Calculated properties

Q: What does r²SCAN+rVV10 give for the Cᵢ (q = 0) defect in CGe₃Sn₂ [Cm, monoclinic] (30-atom simulation cell)?
A: The density of states within about 0.4 eV of the Fermi energy is 0.153 states/eV per atom.

Task: estimate the HSE06 result for the Ge_P defect in AlB₄N₃P₂ [Imm2, orthorhombic] (substituted fraction x = 1/10).
Answer: calculated maximum bandgap in the neighbourhood of the Fermi energy 0.823 eV and calculated energy gap between occupied and unoccupied states 0.000 eV

Q: What does HSE06 give for AsF₄P₃Sr₄ [Cm, monoclinic]?
A: The mean atomic volume is 19.7 Å3/atom.

Q: What does r²SCAN+D3(BJ) give for a sheet of InSe3 [P1] (1 layer) (remark: doubtful)?
A: The electron affinity (EA) is 4.08 eV.

Q: What does r2SCAN give for the (100) facet of CoSc₅ [C2/m, monoclinic] (film thickness 5.1 Å)?
A: The density of states within about 0.2 eV of the Fermi energy is 1.357 states/eV per atom.

Q: What does r2SCAN give for the (010) facet of BrNaO₂S [P2₁/m, monoclinic] (film thickness 5.5 Å)?
A: The valence band maximum below the vacuum level is 6.83 eV.

Task: estimate the HSE06 result for the (110) facet of InSbSn₂ [I-42d, tetragonal] (film thickness 9.3 Å) (remark: doubtful: it includes the strain energy of another functional's geometry).
Answer: specific surface energy 0.53 J/m^2

Task: estimate the vdW-DF-cx result for the Cl_As defect (8-fold site) in As₂W [C2/m, monoclinic] (substituted fraction x = 1/24).
Answer: density of states within about 0.4 eV of the Fermi energy 0.413 states/eV per atom

Q: What does r2SCAN give for the (100) surface of Ca2Sc2Sb2P [I4/mmm] (4.8 Å film)?
A: The density of states within about 0.2 eV of the Fermi energy is 0.732 states/eV per atom.

Task: estimate the BEEF-vdW result for As substituting for Se in Cu2InSeS2 [Cc] (1 in 6).
Answer: density of states within about 0.4 eV of the Fermi energy 0.474 states/eV per atom

Q: What does HSE06+D3(BJ) give for the Al_In defect (site 5 of 5) in ordered In₀.₆₂₅Ga₀.₃₇₅Se [P3m1, trigonal] (substituted fraction x = 1/15) (remark: doubtful: it includes the strain energy of another functional's geometry)?
A: The substitution energy is -0.50 eV.

Q: What does SCAN give for the (100) facet of CsNaS₂Zn [C2/c, monoclinic] (film thickness 10.0 Å)?
A: The calculated E_g is 2.14 eV.